First-principles data

InGaZnO4 in a low-density amorphous state at 4.75 g/cm³, O atom (bonded to 1 In and 2 Ga; 2.99 Å from the defect) at interstitial H (charge -1; as H on metal; nearest metals In at 1.9 Å, In at 1.9 Å, Ga at 3.2 Å, Ga at 3.2 Å and Zn at 3.3 Å) by DFT (r2SCAN) (remark: not checked against measurements; a learned potential made the glass; usually not the lowest form at this charge; includes a lasting rearrangement of the glass; without the cell's charged background, about 0.2 eV higher per unit of positive charge; with the core hole its sign may differ) -> initial-state O 1s binding-energy shift (relative to its element's mean in the defect-free film) -0.33 eV, initial-state O 1s binding-energy shift (relative to the same atom without the defect) -0.14 eV
amorphous mixed oxide of indium, gallium and zinc in the atomic proportions 3:1:2, O atom (bonded to 2 In, 1 Ga and 1 Zn; 2.54 Å from the defect) at interstitial H (charge -1; as H on metal; nearest metals In at 1.8 Å, Ga at 2.2 Å, Zn at 2.3 Å, In at 3.1 Å and In at 3.3 Å) by DFT (r2SCAN) (remark: not checked against measurements; a learned potential made the glass; usually not the lowest form at this charge; without the cell's charged background, about 0.2 eV higher per unit of positive charge; with the core hole its sign may differ) -> initial-state O 1s binding-energy shift (relative to its element's mean in the defect-free film) 0.41 eV, initial-state O 1s binding-energy shift (relative to the same atom without the defect) 0.06 eV